Calculated properties

When the gas-phase ligand exchange SnHCl3 + BH3 → SnH2Cl2 + BH2Cl is calculated with PW6B95-D3(BJ)//ωB97X-D3(BJ) (remark: not checked against measurements), the Δ‡H at 298 K (singlet PES, referenced to separated reactants) is -9.8 kJ/mol.